Calculated properties

formula; symmetry; system; theory; remark; result
N2H4 on N(CH3)2-precovered Mo(110) (4.5 N(CH3)2/nm²); -; lateral cell area: 1.12 nm²; rev-vdW-DF2; the layer rearranges into a higher form than its reference, and a lower one may exist; "net Bader charge on the adsorbate -0.01 e; work function change on adsorption -0.19 eV; highest harmonic wavenumber of the adsorbate 3370 cm-1"
Si2N2O on Si(001); -; "O atom (bonded to 2 Si at 1.65 to 1.66 Å with an angle of 131°; 0.7 Å from the defect's centre; 3.3 Å into the amorphous Si2N2O from the interface) at an N vacancy (charge 0; spin moment 1 μB; 2.7 Å into the amorphous Si2N2O from the interface) in a stack"; HSE06; "one small model of the interface; atoms move off their sites"; intrinsic-atomic-orbital (IAO) charge of O (ground state) -0.90 e
initially bare RuAl(110), after adsorbing 12.0 Cl per nm²; -; 1.00 nm² cell; r2SCAN+rVV10; "a rebuilt layer, which a real surface needn't reach; r2SCAN+rVV10's magnetism here may be an artefact"; "mean Bader charge (added Cl bonded to 1 Al and 1 Ru) -0.72 e; mean Cl-Ru bond length (added Cl bonded to 1 Al and 1 Ru) 2.526 Å; mean Cl-Al bond length (added Cl bonded to 1 Al and 1 Ru) 2.213 Å"
2×1-reconstructed Si(100) surface with each dimer atom capped by a single hydrogen atom; -; reaction Si-H* + ZrI4 → Si-ZrI3* + HI (ligand exchange on a hydrogen-ended surface), lateral cell size 1.18 nm²; transition-state theory on HSE06-D3(BJ)//r2SCAN+rVV10 with a ωB97M-V cluster correction; not checked against measurements; "log10 of the rate of crossing the barrier in s⁻¹ (from the gas at 1 Torr, per free site, 100 °C) -16.1; log10 of the rate of crossing the barrier in s⁻¹ (from the gas at 1 Torr, per free site, 200 °C) -12.8; log10 of the rate of crossing the barrier in s⁻¹ (from the gas at 1 Torr, per free site, 300 °C) -10.5; log10 of the rate of crossing the barrier in s⁻¹ (from the gas at 1 Torr, per free site, 400 °C) -9.0; log10 of the rate constant of crossing the barrier in s⁻¹ (from the adsorbed state, 100 °C) -12.1; log10 of the rate constant of crossing the barrier in s⁻¹ (from the adsorbed state, 200 °C) -6.9"
thermal ALD MoSi2 (substrate: hexagonal MoSi2(10-11), termination: Si, pulse order: MoBr4, SiH4); -; doses: 10 Pa for 2 s then 100 Pa for 10 s, with 5 s purges; a mean-field microkinetic model on r2SCAN+rVV10//rev-vdW-DF2 (worse than guessing on published processes); "this model missed its lab check; growth from the precursor alone may be false; some by-products' volatility is assumed; saturation is unsure, as dense layers rebuild the surface; a dose's limit may be the assumed depth at some temperatures"; lowest temperature of the ALD window (scanned from 50 to 400 °C) 275 °C
a 3-atom Sn cluster on monolayer 1T-PtSe2; -; lowest flat-lying form; r2SCAN+rVV10; -; "shortest Sn-Sn distance within the cluster 3.00 Å; shortest distance to a surface Se atom 2.66 Å; net Bader charge on the cluster 0.54 e; net Hirshfeld spin moment on the cluster 0.0 μB; adhesion energy against the free cluster frozen in this shape (positive if bound) 2.04 eV"
rutile (TiO2); -; Pd replacing Ti (Pd(Ti)), spin-polarized, total moment 0 μB at charge state 0 and 1 μB at charge state -1; HISS; "depends on the cell's size; the host also self-traps holes; such barriers missed their lab check, and real ones can be far lower"; "classical capture barrier from the configuration-coordinate curves (hole capture at charge -1) 0.26 eV; Marcus capture barrier (hole capture at charge -1) 0.25 eV"
reaction Si(CH3)(N(CH3)2)* → N(CH3)2* + SiCH3* on W(110); -; -; optB88-vdW//rev-vdW-DF2; not checked against measurements; reaction energy (each species adsorbed separately) -0.49 eV
m-HfO2; -; Mg-Zr pair (Mg(Hf)–Zr(Hf)), charge -1, spin 1/2, about C1 symmetry, nucleus: O with 1 Zr at 1.97 Å, 1 Mg at 2.02 Å and 1 Hf at 2.07 Å, 2.77 Å from the atom with the most spin; HSE06; this charge is never the stable one; net p spin on the atom (in its PAW sphere) 0.018 electrons
a-LaAlO3; -; reaction Al-O + HF → Al-F + H-O of one molecule with one Al-O bond, single site picked for low TS energy, d(Al–O) = 1.78 Å, attacked Al coordination 4 O, leaving O coordination 3 Al + 1 La, angles to the bond at that O = 91°, 92°, 175°; r2SCAN on r2SCAN+rVV10 geometries; "the same calculation in r2SCAN+rVV10 missed its lab check on reaction energies; a learned potential made the glass; other bonds change too; the search is unsure in glasses with a metal; the molecule falls apart with no barrier; the attacked bond doesn't fully break"; reaction energy (from the free gas and the empty glass, negative if favourable) -1.49 eV
luzonite Ga3AlAs4; P-43m; La on Ga's site, an ordered alloy, in the growth that favours it most, with chemical potentials relative to the elements of -2.77 eV for La and -0.02 eV for Ga; r2SCAN with HSE06 band edges; "not converged with the cell's size; the defect may not keep this charge in a larger cell; not checked against measurements"; "formation energy with Fermi level at valence band top (charge +2) 3.51 eV; formation energy with Fermi level at valence band top (charge -1) 5.12 eV"
slab model of the tetragonal Hf0.5Zr0.5O2 (112) surface (P42/nmc, free-standing, 8 cation layers); -; planes indexed in a 3.6 × 3.6 × 5.2 Å lattice, alternating hafnium and zirconium planes, 2 Cl replacing oxygen at each of 1 site(s) per 37 Å² per face; PBEsol on r2SCAN+rVV10 geometries; "not checked against measurements; it may have no barrier to the lower form; only metastable"; "surface energy (mean of both faces, relative to the crystal and free HCl and H2O at 0 K) 0.51 J/m2; energy relative to the bulk monoclinic (P21/c) phase and free HCl and H2O at 0 K 251.6 meV per cation; magnitude of the difference between its faces' vacuum levels 0.09 eV"
H in-diffusion at Si-terminated TaSi2(10-12); -; 1.0 H/nm², most stable site at depth ≤ 2.15 Å → most stable site at 2.15–4.3 Å depth; RPBE on rescaled rev-vdW-DF2 geometries; "not checked against measurements; not the effective barrier, as the route passes a lower minimum that would trap the atom"; energy of the saddle point relative to the starting site (without zero-point energy) 0.48 eV
Cu (fcc) sigma-3 (112)[1-10] symmetric tilt grain boundary containing Hf; -; 0.63 nm² per solute atom; RPBE; the same calculation in r2SCAN missed its lab check; segregation energy from a substitutional site in bulk Cu (negative if bound) (most stable site) -0.46 eV
SiH4* → SiH3* + H* on the Si-terminated NiSi2(111) surface with 5.2 CH2CHCH2/nm² preadsorbed; -; lateral cell area: 1.15 nm²; r2SCAN+rVV10//rev-vdW-DF2; "the same calculation in rev-vdW-DF2 missed its lab check on clean surfaces' barriers; the layer has a lower arrangement that the search missed; the surface itself rearranges; the search may have missed a lower arrangement of the layer"; energy of the transition state relative to the gas-phase reactant 1.15 eV
the reaction HCHO* → CH2* + O* on Rh(111) precovered with 1.9 (EtCp) per nm²; -; 1.57 nm² cell; r2SCAN+rVV10//rev-vdW-DF2; "the same calculation in rev-vdW-DF2 missed its lab check on clean surfaces' barriers; the slab's lower magnetic state isn't used; the clean surface's cell may differ in width"; energy of the transition state less that on the clean surface, both relative to the gas 0.11 eV
protolytic elimination of HCl from HfH3Cl + H2 to form HfH4 in the gas phase; -; -; PBE0-D3(BJ)//ωB97X-D3(BJ); the same calculation in ωB97M-V missed its lab check on transition metals' reaction enthalpies; reaction enthalpy at 298 K 211.1 kJ/mol
reactant complex of the gas-phase abstraction Co(EtCp)2 + OH → Co(cyclo[C(CHCH3)CHCHCHCH])(EtCp) + H2O; -; triplet spin state; PBE0-D3(BJ)//ωB97X-D3(BJ); not checked against measurements; enthalpy at 298 K relative to the separated reactants -133.0 kJ/mol
one adsorbed Rh atom on an Re(0001) substrate; -; -; r2SCAN+rVV10; -; "distance to the nearest Re atom (at the easiest hop's saddle) 2.43 Å; height above the clean surface's outermost atom (at the easiest hop's saddle) 1.96 Å; Bader charge (at the easiest hop's saddle) -0.37 e; magnitude of its Hirshfeld spin moment (at the easiest hop's saddle) 0.47 μB"
gas-phase dissociative ionization e⁻ + MnCp(CO)(OH2) → Mn(CO)(OH2) + Cp⁺ + 2 e⁻; -; -; ωB97M-V//ωB97X-D3(BJ); "not checked against measurements; a ground state's spin is unsure; spin-contaminated"; thermochemical threshold energy at 0 K 11.68 eV
near-interface O vacancy in HfO2/GaAs(110); -; depth 4.2 Å into a-HfO2 above interface 1, the upper GaAs(110) face, bonded to 4 Hf; HSE06; "one site in one model; one charge is only metastable; the glass itself may hold the carrier; includes a wider rearrangement of the stack; this method missed its lab check; includes rebonding"; "vertical level above valence band of GaAs (charge -2 to -1) 1.08 eV; relaxation energy after the vertical transition (charge -2 to -1) 0.74 eV; mass-weighted displacement ΔQ between the charge states (-1/-2) 25.0 amu^½ Å"
substitutional Cl–V_Al pair diffusion along the Σ3 (112)[1-10] symmetric tilt grain boundary in CsCl-type RhAl; -; -; r2SCAN; not checked against measurements; "migration barrier (along [1-10]) 2.87 eV; migration barrier (along [11-1]) 3.57 eV; migration barrier in the easiest direction minus the bulk's 0.58 eV; migration barrier in the easiest direction minus the bulk's, plus the segregation energy -0.70 eV"
w-AlN; -; W replacing Al (W(Al)), q = +2, spin S = 1/2; HSE06; "from a small supercell, whose images affect the defect strongly; the force constants are rough"; "stretching force constant between W and N (the 2 nearest N) 18.4 eV/Å²; stretching force constant between W and N (the 3rd nearest N) 18.5 eV/Å²; stretching force constant between W and N (the 4th nearest N) 15.6 eV/Å²"
zincblende GaAs; -; Sn replacing As (Sn(As)), defect charge +1, spin moment 2 μ_B, concentration 1·10²⁰ cm⁻³, neglecting scattering by free electrons and holes; HSE06 (partly with r2SCAN force constants) + T-matrix and Boltzmann transport; "the same calculation in r2SCAN missed its lab check on dopants that give free carriers; the defect's scattering is probably a little low; leaves out scattering by the defect's spin or reorientation; rough, as its electronic state depends on the k-points"; "lattice thermal conductivity at 300 K (free paths limited by boundaries to 20 nm) 5.44 W/(m K); lattice thermal conductivity at 300 K (free paths limited by boundaries to 100 nm) 10.2 W/(m K); lattice thermal conductivity at 300 K (free paths limited by boundaries to 1000 nm) 17.4 W/(m K)"